Compound, Symmetry, Case, Theory, Remark, Result
Ag2 Au9 Mn1, No. 123, -, PBEsol+DMFT, not the ground state, largest lasting moment of a d shell in the paramagnet 4.010 μB; largest instantaneous moment of a d shell 4.081 μB
Y2NiPdAs2, Pmc21, -, PBEsol+DMFT, -, largest lasting moment of a d shell in the paramagnet 0.043 μB; largest instantaneous moment of a d shell 0.963 μB; mass enhancement of the quasiparticles 1.053
Ba3 Mn1 O6 Sb2, No. 164, "(10-10) surface plane, 15.0 Å film", PBEsol+DMFT, -, largest lasting moment of a d shell in the paramagnet 4.672 μB; largest instantaneous moment of a d shell 4.709 μB
Fe2 O9 Sc1 Sr3, No. 164, -, PBEsol+DMFT, -, largest lasting moment of a d shell in the paramagnet 3.291 μB; largest instantaneous moment of a d shell 3.510 μB
Co1 Cu1 Pt2, No. 139, "(1 0 0) surface plane, 7.6 Å film", PBEsol+DMFT, -, largest lasting moment of a d shell in the paramagnet 1.900 μB; largest instantaneous moment of a d shell 2.021 μB
TiGa2, -, "(001) film, about 12 Å thick, with Al for the outermost Ga", PBEsol+DMFT, -, largest lasting moment of a d shell in the paramagnet 0.168 μB; largest instantaneous moment of a d shell 1.666 μB; mass enhancement of the quasiparticles 1.171
spinel Mg2VO4, -, -, PBEsol+DMFT, -, largest lasting moment of a d shell in the paramagnet 0.970 μB; largest instantaneous moment of a d shell 1.523 μB
Mn4 O8 Sn1, No. 12, "neutral oxygen-site vacancy (site 3 of 3), 26-atom cell", PBEsol+DMFT, not the ground state, largest lasting moment of a d shell in the paramagnet 4.707 μB; largest instantaneous moment of a d shell 4.740 μB
FeCo6Ni2, -, "(001) film, about 10 Å thick (on the ordered crystal's own axes), with Pt for the outermost Co", PBEsol+DMFT, -, largest lasting moment of a d shell in the paramagnet 2.340 μB; largest instantaneous moment of a d shell 2.667 μB
Ni2 Rh3, No. 139, "gold substitutional on rhodium (next to 4 Ni and 8 Rh), 1 in 15", PBEsol+DMFT, -, largest lasting moment of a d shell in the paramagnet 0.228 μB; largest instantaneous moment of a d shell 1.301 μB
N4 V1 Zr3, No. 221, -, PBEsol+DMFT, not the ground state, largest lasting moment of a d shell in the paramagnet 2.506 μB; largest instantaneous moment of a d shell 2.746 μB
Fe1 Nb1 P1, No. 62, "(0 1 0) surface plane, 5.3 Å film", PBEsol+DMFT, -, largest lasting moment of a d shell in the paramagnet 0.962 μB; largest instantaneous moment of a d shell 1.960 μB; mass enhancement of the quasiparticles 1.859
Pt1 S1 Se1, No. 166, "vanadium substitutional on platinum, 1 in 8", PBEsol+DMFT, -, largest lasting moment of a d shell in the paramagnet 2.701 μB; largest instantaneous moment of a d shell 3.005 μB
As1 Ba1 Pd1, -, "(11-20)-oriented slab, about 9 Å thick", PBEsol+DMFT, -, largest lasting moment of a d shell in the paramagnet 0.029 μB; largest instantaneous moment of a d shell 0.658 μB; mass enhancement of the quasiparticles 1.007
cotunnite-type MnF2, -, "neutral fluorine-site vacancy (3-fold site), 24-atom cell", PBEsol+DMFT, not the ground state, largest lasting moment of a d shell in the paramagnet 4.928 μB; largest instantaneous moment of a d shell 4.935 μB
Hf1 Ir1 Ni1 Pt1, No. 47, "gallium substitutional on platinum, 1 in 8", PBEsol+DMFT, -, largest lasting moment of a d shell in the paramagnet 0.148 μB; largest instantaneous moment of a d shell 1.032 μB
Ba1 Ge1 In1 Pd2, No. 129, -, PBEsol+DMFT, -, largest lasting moment of a d shell in the paramagnet 0.017 μB; largest instantaneous moment of a d shell 0.702 μB; mass enhancement of the quasiparticles 1.006
Fe1 Nb2 V1, No. 123, -, PBEsol+DMFT, -, largest lasting moment of a d shell in the paramagnet 0.391 μB; largest instantaneous moment of a d shell 1.836 μB; mass enhancement of the quasiparticles 1.390
orthorhombic LaTiO3, No. 62, "scandium substitutional on lanthanum, 1 in 8", PBEsol+DMFT, -, largest lasting moment of a d shell in the paramagnet 0.527 μB; largest instantaneous moment of a d shell 1.352 μB
layered LiNbO2, -, "cobalt substitutional on niobium, 25% Co", PBEsol+DMFT, -, largest lasting moment of a d shell in the paramagnet 2.792 μB; largest instantaneous moment of a d shell 2.827 μB
Mo1 Nb1 S6 V1, No. 8, "nanosheet, 1 layer", PBEsol+DMFT, -, largest lasting moment of a d shell in the paramagnet 0.335 μB; largest instantaneous moment of a d shell 1.781 μB
Al3 V2, -, "(100)-oriented slab, about 9 Å thick ({310} on the underlying cubic axes), with Ga for the outermost Al", PBEsol+DMFT, -, largest lasting moment of a d shell in the paramagnet 0.818 μB; largest instantaneous moment of a d shell 2.181 μB; mass enhancement of the quasiparticles 1.500
Ba4 Cu1 Mn1 Si6, No. 42, -, PBEsol+DMFT, not the ground state, largest lasting moment of a d shell in the paramagnet 3.597 μB; largest instantaneous moment of a d shell 3.697 μB
Al4 Co1 Rh2, No. 123, "nickel substitutional on rhodium (site 1 of 2), 1 in 8", PBEsol+DMFT, -, largest lasting moment of a d shell in the paramagnet 0.328 μB; largest instantaneous moment of a d shell 1.381 μB
Mn3FeAl4, P4/mmm, "neutral Mn vacancy (next to 8 Al and 6 Mn), 32-atom cell", PBEsol+DMFT, -, largest lasting moment of a d shell in the paramagnet 2.288 μB; largest instantaneous moment of a d shell 2.762 μB
Co3 Mn1, No. 166, "(0001) surface plane, 9.9 Å film", PBEsol+DMFT, -, largest lasting moment of a d shell in the paramagnet 3.032 μB; largest instantaneous moment of a d shell 3.348 μB
L12 Fe3Ge, -, -, PBEsol+DMFT, -, largest lasting moment of a d shell in the paramagnet 1.753 μB; largest instantaneous moment of a d shell 2.310 μB
Mn1 Pd1 Si2 Y1, -, "(100)-oriented slab, about 8 Å thick, with Cu for the outermost Mn", PBEsol+DMFT, -, largest lasting moment of a d shell in the paramagnet 2.673 μB; largest instantaneous moment of a d shell 3.055 μB
Ta2TiSi3C6, P3m1, -, PBEsol+DMFT, -, largest lasting moment of a d shell in the paramagnet 0.075 μB; largest instantaneous moment of a d shell 1.465 μB
Co1 Pd1 Ti4, No. 123, "neutral cobalt-site vacancy, 24-atom cell", PBEsol+DMFT, -, largest lasting moment of a d shell in the paramagnet 0.377 μB; largest instantaneous moment of a d shell 1.671 μB
TiPd3Zn2, P4/mmm, "(110) surface, 8.1 Å film", PBEsol+DMFT, -, largest lasting moment of a d shell in the paramagnet 0.773 μB; largest instantaneous moment of a d shell 1.792 μB; mass enhancement of the quasiparticles 1.386
Ge6 Mo1 V2, No. 21, -, PBEsol+DMFT, -, largest lasting moment of a d shell in the paramagnet 0.316 μB; largest instantaneous moment of a d shell 1.903 μB; mass enhancement of the quasiparticles 1.278